| formula | space group | system | method | result | experimental value |
|---|---|---|---|---|---|
| tetradymite-type Sb₂SeTe₂ | - | Ge replacing Se, site fraction 1/7 | r²SCAN+D3(BJ) | lattice constant a 4.178 Å; lattice constant c 30.27 Å; mean distance from the doped site to its 6 nearest neighbours 2.889 Å; change in volume per atom -1.177 % | - |
| WCo₂Ni | P4/mmm | Pd replacing Ni, site fraction 1/8 | r2SCAN | lattice constant a 3.643 Å; lattice constant c 3.472 Å; mean distance from the doped site to its 12 nearest neighbours 2.581 Å; change in volume per atom 1.279 % | - |
| In₃Te₄ | R3̄m | Cl replacing Te (3-fold site), site fraction 1/16 | r²SCAN+D3(BJ) | lattice constant a 4.276 Å; lattice constant c 40.70 Å; mean distance from the doped site to its 3 nearest neighbours 2.817 Å; change in volume per atom -0.761 % | - |
| zinc monosulfide | P3m1 | - | HSE06 | lattice constant a 3.835 Å; lattice constant c 25.09 Å | - |
| Cd₂Ge₂P₃As | C2 | Si replacing As, site fraction 1/4 | r2SCAN | lattice constant a 12.29 Å; lattice constant b 5.821 Å; lattice constant c 5.811 Å; mean distance from the doped site to its 4 nearest neighbours 2.501 Å; change in volume per atom -0.157 % | - |
| Pb₅SnS₄Se₂ | P3̄m1 | - | r2SCAN | lattice constant a 4.254 Å; lattice constant c 20.85 Å; density 7.324 g/cm³; mean distance to the nearest neighbour 2.997 Å; shortest distance between two atoms 2.937 Å | - |
| NaNdTiO₄ | P4/nmm | - | PBEsol | lattice constant a 3.712 Å; lattice constant c 12.88 Å | a = 3.76, c = 12.79 Å (tetragonal, X-ray diffraction) |
| Sc₅GaTe₄ | I4/m | - | r2SCAN | lattice constant a 9.245 Å; lattice constant c 5.806 Å | - |
| In4PAsSb2 | Amm2 | S substituting for As, 1 in 4 | r2SCAN | lattice constant a 4.457 Å; lattice constant b 8.919 Å; lattice constant c 12.52 Å; mean distance from the doped site to its 4 nearest neighbours 2.689 Å; change in volume per atom 0.208 % | - |
| Ca₄AlSn₃ | C2/c | Zr replacing Ca, site fraction 1/16 | r2SCAN | lattice constant a 13.46 Å; lattice constant b 12.17 Å; lattice constant c 5.945 Å; mean distance from the doped site to its 15 nearest neighbours 3.492 Å; change in volume per atom -1.559 % | - |
| YbHCl | P4/nmm | - | HSE06 | lattice constant a 3.844 Å; lattice constant c 6.925 Å; density 6.800 g/cm³; mean distance to the nearest neighbour 2.533 Å; mean distance from Cl to its 13 nearest neighbours 3.152 Å | a = 3.856, c = 6.806 Å (PbFCl type (matlockite), single crystal, single-crystal X-ray diffraction), density 6.875 g/cm³ (PbFCl type (matlockite), single crystal, X-ray density, single-crystal X-ray diffraction) |
| CoNiCu₄ | Cm | - | PBEsol | lattice constant a 9.349 Å; lattice constant b 2.460 Å; lattice constant c 5.948 Å; density 9.353 g/cm³; mean distance to the nearest neighbour 2.442 Å; β of the conventional cell 105.2 ° | - |
| LaRhGa | P6₃/mmc | - | r2SCAN | lattice constant a 4.362 Å; lattice constant c 8.105 Å; density 7.748 g/cm³; mean distance to the nearest neighbour 2.756 Å; shortest distance between two atoms 2.518 Å | - |
| NiAgCu₂In₂ | P3m1 | - | r2SCAN | lattice constant a 4.413 Å; lattice constant c 5.457 Å; density 9.443 g/cm³; mean distance to the nearest neighbour 2.639 Å; shortest distance between two atoms 2.597 Å | - |
| Ta2W3Mo2 | C2/m | Hf substituting for Ta, 1 in 8 | r2SCAN | lattice constant a 4.562 Å; lattice constant b 3.186 Å; lattice constant c 15.97 Å; mean distance from the doped site to its 8 nearest neighbours 2.807 Å; change in volume per atom 0.507 % | - |
| Y₃Au₅ | P6̄2m | - | PBEsol | lattice constant a 7.280 Å; lattice constant c 3.736 Å; density 12.12 g/cm³; mean distance to the nearest neighbour 2.900 Å; mean distance from Y to its 8 nearest neighbours 2.998 Å | - |
| SrPtO₃ | R3̄ | - | HSE06 | lattice constant a 5.502 Å; lattice constant c 15.94 Å; density 7.887 g/cm³; mean distance to the nearest neighbour 2.083 Å; shortest distance between two atoms 2.020 Å | - |
| TiMnCu₄Ga₂ | P4/mmm | W replacing Ti, site fraction 1/4 | PBEsol | lattice constant a 4.196 Å; lattice constant c 5.834 Å; mean distance from the doped site to its 14 nearest neighbours 2.740 Å; change in volume per atom 0.072 % | - |
| NbAu | Cmme | V substituting for Nb, 1 in 16 | r2SCAN | lattice constant a 3.647 Å; lattice constant b 4.318 Å; lattice constant c 8.906 Å; mean distance from the doped site to its 12 nearest neighbours 2.895 Å; change in volume per atom -0.745 % | - |
| disilicon dinitride oxide | Cmc2₁ | W replacing Si, site fraction 1/24 | HSE06 | lattice constant a 8.964 Å; lattice constant b 5.525 Å; lattice constant c 4.877 Å; mean distance from the doped site to its 4 nearest neighbours 1.939 Å; change in volume per atom 1.581 % | - |
| C54 RuAl₂ | - | Na replacing Al, site fraction 1/32 | r2SCAN | lattice constant a 4.703 Å; lattice constant b 7.981 Å; lattice constant c 8.855 Å; mean distance from the doped site to its 10 nearest neighbours 2.708 Å; change in volume per atom 0.755 % | - |
| Sn3Si11C2 | P3m1 | P substituting for Si (site 10 of 11), 9.09% P | r2SCAN | lattice constant a 3.827 Å; lattice constant c 25.06 Å; mean distance from the doped site to its 4 nearest neighbours 2.376 Å; change in volume per atom -0.458 % | - |
| BaSi2 | P6/mmm | Cu substituting for Si, 1 in 24 | r2SCAN | lattice constant a 4.103 Å; mean distance from the doped site to its 3 nearest neighbours 2.315 Å | - |
| Ta2WGe3Si3 | C2 | - | r2SCAN | lattice constant a 4.810 Å; lattice constant b 8.417 Å; lattice constant c 6.611 Å; density 10.52 g/cm³; mean distance to the nearest neighbour 2.592 Å; β of the conventional cell 90.03 ° | - |
| AuIn₂ | P31m | Ag replacing Au (site 1 of 2), site fraction 1/9 | PBEsol | lattice constant a 7.627 Å; lattice constant c 3.918 Å; mean distance from the doped site to its 9 nearest neighbours 2.905 Å; change in volume per atom 0.064 % | - |
| Ru₉Ir₅ | P3m1 | Co replacing Ru (site 4 of 9), doped with 11.1% cobalt | r2SCAN | lattice constant a 2.708 Å; lattice constant c 30.01 Å; mean distance from the doped site to its 12 nearest neighbours 2.640 Å; change in volume per atom -1.036 % | - |
| Mn₂PtAg | F222 | - | r2SCAN | lattice constant a 5.496 Å; lattice constant b 5.493 Å; lattice constant c 8.329 Å; density 10.90 g/cm³; mean distance to the nearest neighbour 2.746 Å; mean distance from Ag to its 12 nearest neighbours 2.814 Å | - |
| BaWN3 | P1 | - | r2SCAN | lattice constant a 3.722 Å; lattice constant b 6.609 Å; lattice constant c 6.880 Å | - |
| La₂MoO₆ | P2₁/c | - | HSE06 | lattice constant a 5.583 Å; lattice constant b 6.174 Å; lattice constant c 9.275 Å | - |
| In2AuCoSb2 | R-3m | - | r2SCAN | lattice constant a 4.467 Å; lattice constant c 23.29 Å; density 9.027 g/cm³; mean distance to the nearest neighbour 2.643 Å; shortest distance between two atoms 2.521 Å | - |
| In₃GaAs₃Sb | P1 | - | r2SCAN | lattice constant a 4.312 Å; lattice constant b 7.491 Å; lattice constant c 7.516 Å | - |
| Cd₁₁InHg₄Zn₈S₂₄ | P3m1 | - | r2SCAN | lattice constant a 8.070 Å; lattice constant c 20.10 Å | - |